Computed values

GdSiO3(OH) [P21/c] by r2SCAN shifted to the HSE06 gap => absorption threshold for vertical transitions at α = 1 μm⁻¹ 6.94 eV, calculated absorption onset relative to the band gap 0.51 eV, absorption threshold for vertical transitions at α = 10 μm⁻¹ 7.50 eV, optical absorption coefficient for vertical transitions at a wavelength of 589 nm 0.00 per μm, photovoltaic efficiency limit of a 0.5 μm film from direct optical transitions 0.0 %
C12H19BiN2O4S [Pc] by r2SCAN+rVV10 shifted to the HSE06 gap => absorption threshold for vertical transitions at α = 1 μm⁻¹ 5.17 eV, calculated absorption onset relative to the band gap 0.08 eV, absorption threshold for vertical transitions at α = 10 μm⁻¹ 5.31 eV, optical absorption coefficient for vertical transitions at a wavelength of 589 nm 0.00 per μm, photovoltaic efficiency limit of a 0.5 μm film from direct optical transitions 0.0 %
BaPtWO6 [P312] by r2SCAN shifted to the HSE06 gap => absorption threshold for vertical transitions at α = 1 μm⁻¹ 3.37 eV, calculated absorption onset relative to the band gap 0.09 eV, absorption threshold for vertical transitions at α = 10 μm⁻¹ 3.73 eV, optical absorption coefficient for vertical transitions at a wavelength of 589 nm 0.00 per μm, photovoltaic efficiency limit of a 0.5 μm film from direct optical transitions 1.8 %
CaSn2O5 [P-1] by r2SCAN shifted to the HSE06 gap => absorption threshold for vertical transitions at α = 1 μm⁻¹ 3.78 eV, calculated absorption onset relative to the band gap 0.27 eV, absorption threshold for vertical transitions at α = 10 μm⁻¹ 4.61 eV, optical absorption coefficient for vertical transitions at a wavelength of 589 nm 0.00 per μm, photovoltaic efficiency limit of a 0.5 μm film from direct optical transitions 0.4 %
Ca5V3O13 [P63/m] by r2SCAN shifted to the HSE06 gap => absorption threshold for vertical transitions at α = 1 μm⁻¹ 3.46 eV, calculated absorption onset relative to the band gap 0.05 eV, absorption threshold for vertical transitions at α = 10 μm⁻¹ 5.92 eV, optical absorption coefficient for vertical transitions at a wavelength of 589 nm 0.00 per μm, photovoltaic efficiency limit of a 0.5 μm film from direct optical transitions 1.1 %
CuH10C10P2O2I [C2] by r2SCAN+rVV10 shifted to the HSE06 gap => absorption threshold for vertical transitions at α = 1 μm⁻¹ 3.45 eV, calculated absorption onset relative to the band gap 0.44 eV, absorption threshold for vertical transitions at α = 10 μm⁻¹ 3.58 eV, optical absorption coefficient for vertical transitions at a wavelength of 589 nm 0.00 per μm, photovoltaic efficiency limit of a 0.5 μm film from direct optical transitions 1.2 %
Dy(SeO3)Cl [Pnma] by r2SCAN shifted to the HSE06 gap (remark: 4f levels left out) => absorption threshold for vertical transitions at α = 1 μm⁻¹ 6.11 eV, calculated absorption onset relative to the band gap 0.08 eV, absorption threshold for vertical transitions at α = 10 μm⁻¹ 6.14 eV, optical absorption coefficient for vertical transitions at a wavelength of 589 nm 0.00 per μm, photovoltaic efficiency limit of a 0.5 μm film from direct optical transitions 0.0 %
Zn3Mn9O16 [P-4m2] by r2SCAN+U shifted to the HSE06 gap => absorption threshold for vertical transitions at α = 1 μm⁻¹ 2.92 eV, calculated absorption onset relative to the band gap 0.15 eV, absorption threshold for vertical transitions at α = 10 μm⁻¹ 3.53 eV, optical absorption coefficient for vertical transitions at a wavelength of 589 nm 0.00 per μm, photovoltaic efficiency limit of a 0.5 μm film from direct optical transitions 5.7 %
Rb2CaCl3F [Immm] by r2SCAN+rVV10 shifted to the HSE06 gap => absorption threshold for vertical transitions at α = 1 μm⁻¹ 6.74 eV, calculated absorption onset relative to the band gap 0.16 eV, absorption threshold for vertical transitions at α = 10 μm⁻¹ 7.51 eV, optical absorption coefficient for vertical transitions at a wavelength of 589 nm 0.00 per μm, photovoltaic efficiency limit of a 0.5 μm film from direct optical transitions 0.0 %
CaMgMnF6 [P-31c] by r2SCAN+U shifted to the HSE06 gap => absorption threshold for vertical transitions at α = 1 μm⁻¹ 7.50 eV, calculated absorption onset relative to the band gap 1.43 eV, absorption threshold for vertical transitions at α = 10 μm⁻¹ 8.82 eV, optical absorption coefficient for vertical transitions at a wavelength of 589 nm 0.00 per μm, photovoltaic efficiency limit of a 0.5 μm film from direct optical transitions 0.0 %
Y2Zr2O7 [C2/m] by r2SCAN shifted to the HSE06 gap => absorption threshold for vertical transitions at α = 1 μm⁻¹ 6.48 eV, calculated absorption onset relative to the band gap 0.50 eV, absorption threshold for vertical transitions at α = 10 μm⁻¹ 6.79 eV, optical absorption coefficient for vertical transitions at a wavelength of 589 nm 0.00 per μm, photovoltaic efficiency limit of a 0.5 μm film from direct optical transitions 0.0 %
BaPr2In2O7 [P42/mnm] by r2SCAN shifted to the HSE06 gap (remark: 4f levels left out) => absorption threshold for vertical transitions at α = 1 μm⁻¹ 4.58 eV, calculated absorption onset relative to the band gap 0.55 eV, absorption threshold for vertical transitions at α = 10 μm⁻¹ 5.24 eV, optical absorption coefficient for vertical transitions at a wavelength of 589 nm 0.00 per μm, photovoltaic efficiency limit of a 0.5 μm film from direct optical transitions 0.0 %
K2BaBe2F8 [R-3m] by r2SCAN shifted to the HSE06 gap => absorption threshold for vertical transitions at α = 1 μm⁻¹ 9.87 eV, calculated absorption onset relative to the band gap 0.16 eV, absorption threshold for vertical transitions at α = 10 μm⁻¹ 10.37 eV, optical absorption coefficient for vertical transitions at a wavelength of 589 nm 0.00 per μm, photovoltaic efficiency limit of a 0.5 μm film from direct optical transitions 0.0 %
K3Ac3US8 [R-3m] by r2SCAN+rVV10 shifted to the HSE06 gap => absorption threshold for vertical transitions at α = 1 μm⁻¹ 2.96 eV, calculated absorption onset relative to the band gap 0.09 eV, absorption threshold for vertical transitions at α = 10 μm⁻¹ 4.69 eV, optical absorption coefficient for vertical transitions at a wavelength of 589 nm 0.00 per μm, photovoltaic efficiency limit of a 0.5 μm film from direct optical transitions 2.0 %
SrCaO2 [P4/mmm] by r2SCAN shifted to the HSE06 gap => absorption threshold for vertical transitions at α = 1 μm⁻¹ 5.01 eV, calculated absorption onset relative to the band gap 0.07 eV, absorption threshold for vertical transitions at α = 10 μm⁻¹ 5.56 eV, optical absorption coefficient for vertical transitions at a wavelength of 589 nm 0.00 per μm, photovoltaic efficiency limit of a 0.5 μm film from direct optical transitions 0.0 %
CaFeZn2H8 [P-3] by r2SCAN shifted to the HSE06 gap => absorption threshold for vertical transitions at α = 1 μm⁻¹ 3.90 eV, calculated absorption onset relative to the band gap 0.80 eV, absorption threshold for vertical transitions at α = 10 μm⁻¹ 4.57 eV, optical absorption coefficient for vertical transitions at a wavelength of 589 nm 0.00 per μm, photovoltaic efficiency limit of a 0.5 μm film from direct optical transitions 0.1 %
LiGaSi2O6 [P21/c] by r2SCAN shifted to the HSE06 gap => absorption threshold for vertical transitions at α = 1 μm⁻¹ 6.96 eV, calculated absorption onset relative to the band gap 0.38 eV, absorption threshold for vertical transitions at α = 10 μm⁻¹ 7.85 eV, optical absorption coefficient for vertical transitions at a wavelength of 589 nm 0.00 per μm, photovoltaic efficiency limit of a 0.5 μm film from direct optical transitions 0.0 %
YbAl3(BO3)4 [R32] by r2SCAN shifted to the HSE06 gap => absorption threshold for vertical transitions at α = 1 μm⁻¹ 3.98 eV, calculated absorption onset relative to the band gap 0.02 eV, absorption threshold for vertical transitions at α = 10 μm⁻¹ 4.03 eV, optical absorption coefficient for vertical transitions at a wavelength of 589 nm 0.00 per μm, photovoltaic efficiency limit of a 0.5 μm film from direct optical transitions 0.0 %
C2O5F2 [P41212] by r2SCAN+rVV10 shifted to the HSE06 gap => absorption threshold for vertical transitions at α = 1 μm⁻¹ 7.26 eV, calculated absorption onset relative to the band gap 0.06 eV, absorption threshold for vertical transitions at α = 10 μm⁻¹ 7.62 eV, optical absorption coefficient for vertical transitions at a wavelength of 589 nm 0.00 per μm, photovoltaic efficiency limit of a 0.5 μm film from direct optical transitions 0.0 %
CaNiSi2O6 [C2/c] by r2SCAN+U shifted to the HSE06 gap => absorption threshold for vertical transitions at α = 1 μm⁻¹ 6.06 eV, calculated absorption onset relative to the band gap 0.08 eV, absorption threshold for vertical transitions at α = 10 μm⁻¹ 6.41 eV, optical absorption coefficient for vertical transitions at a wavelength of 589 nm 0.00 per μm, photovoltaic efficiency limit of a 0.5 μm film from direct optical transitions 0.0 %
Ho3ONSe2 [C2/m] by r2SCAN shifted to the HSE06 gap (remark: 4f levels left out) => absorption threshold for vertical transitions at α = 1 μm⁻¹ 3.30 eV, calculated absorption onset relative to the band gap 0.31 eV, absorption threshold for vertical transitions at α = 10 μm⁻¹ 3.67 eV, optical absorption coefficient for vertical transitions at a wavelength of 589 nm 0.00 per μm, photovoltaic efficiency limit of a 0.5 μm film from direct optical transitions 2.4 %
ordered BaSe0.75S0.25 [R-3m] by r2SCAN+rVV10 shifted to the HSE06 gap => absorption threshold for vertical transitions at α = 1 μm⁻¹ 3.06 eV, calculated absorption onset relative to the band gap 0.22 eV, absorption threshold for vertical transitions at α = 10 μm⁻¹ 3.33 eV, optical absorption coefficient for vertical transitions at a wavelength of 589 nm 0.00 per μm, photovoltaic efficiency limit of a 0.5 μm film from direct optical transitions 3.5 %
Sc2GaF9 [P-3m1] by r2SCAN shifted to the HSE06 gap => absorption threshold for vertical transitions at α = 1 μm⁻¹ 9.26 eV, calculated absorption onset relative to the band gap 0.18 eV, absorption threshold for vertical transitions at α = 10 μm⁻¹ 9.46 eV, optical absorption coefficient for vertical transitions at a wavelength of 589 nm 0.00 per μm, photovoltaic efficiency limit of a 0.5 μm film from direct optical transitions 0.0 %
Cs3UCl7 [Cm] by r2SCAN+U shifted to the HSE06 gap => absorption threshold for vertical transitions at α = 1 μm⁻¹ 3.95 eV, calculated absorption onset relative to the band gap 0.72 eV, absorption threshold for vertical transitions at α = 10 μm⁻¹ 5.34 eV, optical absorption coefficient for vertical transitions at a wavelength of 589 nm 0.00 per μm, photovoltaic efficiency limit of a 0.5 μm film from direct optical transitions 0.4 %
LiPtRhO4 [Imma] by r2SCAN shifted to the HSE06 gap => absorption threshold for vertical transitions at α = 1 μm⁻¹ 3.03 eV, calculated absorption onset relative to the band gap 0.22 eV, absorption threshold for vertical transitions at α = 10 μm⁻¹ 3.35 eV, optical absorption coefficient for vertical transitions at a wavelength of 589 nm 0.00 per μm, photovoltaic efficiency limit of a 0.5 μm film from direct optical transitions 4.0 %
Na3PdGa3O8 [R-3m] by r2SCAN shifted to the HSE06 gap => absorption threshold for vertical transitions at α = 1 μm⁻¹ 4.14 eV, calculated absorption onset relative to the band gap 0.61 eV, absorption threshold for vertical transitions at α = 10 μm⁻¹ 4.61 eV, optical absorption coefficient for vertical transitions at a wavelength of 589 nm 0.00 per μm, photovoltaic efficiency limit of a 0.5 μm film from direct optical transitions 0.0 %
Ca2OSe [P4/nmm] by r2SCAN shifted to the HSE06 gap => absorption threshold for vertical transitions at α = 1 μm⁻¹ 4.01 eV, calculated absorption onset relative to the band gap 0.49 eV, absorption threshold for vertical transitions at α = 10 μm⁻¹ 4.52 eV, optical absorption coefficient for vertical transitions at a wavelength of 589 nm 0.00 per μm, photovoltaic efficiency limit of a 0.5 μm film from direct optical transitions 0.1 %
Cs4OsO6 [R-3c] by r2SCAN shifted to the HSE06 gap => absorption threshold for vertical transitions at α = 1 μm⁻¹ 2.95 eV, calculated absorption onset relative to the band gap 0.15 eV, absorption threshold for vertical transitions at α = 10 μm⁻¹ 3.09 eV, optical absorption coefficient for vertical transitions at a wavelength of 589 nm 0.00 per μm, photovoltaic efficiency limit of a 0.5 μm film from direct optical transitions 5.2 %
C15H12N2O6 [P-1] by r2SCAN+rVV10 shifted to the HSE06 gap => absorption threshold for vertical transitions at α = 1 μm⁻¹ 4.05 eV, calculated absorption onset relative to the band gap 0.18 eV, absorption threshold for vertical transitions at α = 10 μm⁻¹ 4.51 eV, optical absorption coefficient for vertical transitions at a wavelength of 589 nm 0.00 per μm, photovoltaic efficiency limit of a 0.5 μm film from direct optical transitions 0.0 %
LiSrAlF6 [P21/c] by r2SCAN shifted to the HSE06 gap => absorption threshold for vertical transitions at α = 1 μm⁻¹ 9.92 eV, calculated absorption onset relative to the band gap 0.18 eV, absorption threshold for vertical transitions at α = 10 μm⁻¹ 10.59 eV, optical absorption coefficient for vertical transitions at a wavelength of 589 nm 0.00 per μm, photovoltaic efficiency limit of a 0.5 μm film from direct optical transitions 0.0 %
C8H14Cl2N2O2Pd [P-1] by r2SCAN+rVV10 shifted to the HSE06 gap => absorption threshold for vertical transitions at α = 1 μm⁻¹ 4.18 eV, calculated absorption onset relative to the band gap 0.08 eV, absorption threshold for vertical transitions at α = 10 μm⁻¹ 5.18 eV, optical absorption coefficient for vertical transitions at a wavelength of 589 nm 0.00 per μm, photovoltaic efficiency limit of a 0.5 μm film from direct optical transitions 0.0 %
Cs3Y2ScS6 [C2/m] by r2SCAN+rVV10 shifted to the HSE06 gap => absorption threshold for vertical transitions at α = 1 μm⁻¹ 3.58 eV, calculated absorption onset relative to the band gap 0.67 eV, absorption threshold for vertical transitions at α = 10 μm⁻¹ 3.72 eV, optical absorption coefficient for vertical transitions at a wavelength of 589 nm 0.00 per μm, photovoltaic efficiency limit of a 0.5 μm film from direct optical transitions 0.8 %